[HISS] Mg4ZnIn5 (space group P4/mmm, tetragonal), (101)-oriented surface, 6.3 Å thick layer: E_vac − EF = 4.04 eV
[HSE06] LiMgPtSb (space group F-43m, cubic), (110)-oriented surface, 6.9 Å thick layer: E_vac − EF = 2.37 eV
[r²SCAN] CaLa2Pt2PdSn3 (space group Amm2, orthorhombic), (010)-oriented surface, 13.1 Å thick layer: E_vac − EF = 2.67 eV
[PBEsol] TiPd7 (space group I4/mmm, tetragonal), (100)-oriented surface, 5.8 Å thick layer: E_vac − EF = 4.88 eV
[TM] Ba3O2 (space group I41md, tetragonal), (110)-oriented surface, 5.5 Å thick layer: E_vac − EF = 2.35 eV
[rev-vdW-DF2] Ta4GeSi (space group P4/mcc), (101) surface, 3.9 Å film: E_vac − EF = 4.48 eV
[r²SCAN] OsTlOCl4 (space group C2/m, monoclinic), 2D form, 2 ML (remark: doubtful): E_vac − EF = 6.69 eV
[BEEF-vdW] Y2RuF2 (space group I4/mmm, tetragonal), (100)-oriented surface, 5.2 Å thick layer: E_vac − EF = 3.34 eV